DFT results

At the HSE06 ΔSCF on r2SCAN+rVV10 geometries level, a C atom (in a molecule with no bond to the surface; bonded to H, 2 C and Mo; one of 12 alike) of intact adsorbed Mo(C6H6)2 on non-crystalline SiO$_{2}$ carrying 4.1 OH per nm² of surface (coverage 0.69 per nm²) (remark: not checked against measurements; one small patch, and a learned potential made the glass; the surface is metastable, as it has a lower form) shows a core-level C 1s binding-energy shift (relative to C bonded to H, 2 C and Mo in gaseous Mo(C6H6)2) of 0.11 eV.
According to HSE06 ΔSCF on r2SCAN+rVV10 geometries, a C atom (in C9H24HfN3; bonded to 3 H and C; 3.2 Å above the adsorbate-free surface's top heavy atom; one of 2 alike) of the adsorbed product of the step Hf(NEtMe)4 → Hf(NEtMe)3* + NEtMe* on clean α-Al$_{2}$O$_{3}$(0001) (coverage 0.73 per nm²) (remark: not checked against measurements; the product may have lower forms) has a shift in C 1s binding energy from that of C bonded to 3 H and another C in tetrakis(ethylmethylamino)hafnium vapour of -0.37 eV.
According to r2SCAN ΔSCF on r2SCAN+rVV10 geometries, a C atom (bonded to 3 H and N; one of 6 alike) of intact adsorbed SiH(NMe2)3 on bare Si(100) in the p(2×2) buckled-dimer reconstruction (coverage 0.85 per nm²) (remark: not checked against measurements; at best metastable, as a reacted form is lower) has a C 1s core-electron binding energy shift (ΔCEBE) from C attached to 3 H and one N in gaseous (Me2N)3SiH of 1.54 eV, an initial-state component of the C 1s chemical shift with respect to C with one N and 3 H neighbours in tris(dimethylamino)silane vapour of 2.65 eV and a final-state (screening) part of the C 1s shift (relative to C bonded to 3 H and N in gaseous SiH(NMe2)3) of -1.11 eV.
At the PBEsol ΔSCF on r2SCAN+rVV10 geometries level, a C atom (bonded to 3 H and C; one of 2 alike) of intact adsorbed iPrOH on clean Mo(110) (coverage 0.89 per nm²) (remark: not checked against measurements; the hole is probably overscreened in this small cell) shows a core-level C 1s binding-energy shift (relative to C bonded to 3 H and C in gaseous iPrOH, after adding the adsorbate-free surface's work function) of -0.41 eV.
According to PBEsol ΔSCF on r2SCAN+rVV10 geometries, a C atom (bonded to 2 H and C, and to 3 Ru of the surface) of intact adsorbed (2,4-dimethylpentadienyl)(ethylcyclopentadienyl)ruthenium on clean Ru(0001) (coverage 0.99 per nm²) (remark: not checked against measurements; partly dissociated, with a bond stretched by over 18%) has a core-level C 1s binding-energy shift (relative to C bonded to 2 H, C and Ru in gaseous Ru(EtCp)(dmpd), after adding the adsorbate-free surface's work function) of 0.91 eV.
At the HSE06 ΔSCF on r2SCAN+rVV10 geometries level, a C atom (bonded to 2 H, N and C; one of 2 alike) of intact adsorbed trimethyl(pyrrolidino)silane on non-crystalline HfO$_{2}$ carrying 6.7 OH per nm² of surface (coverage 0.84 per nm²) (remark: not checked against measurements; one small patch, and a learned potential made the glass) shows a core-level C 1s binding-energy shift (relative to C bonded to 2 H, N and C in gaseous SiMe3(NC4H8)) of -1.09 eV.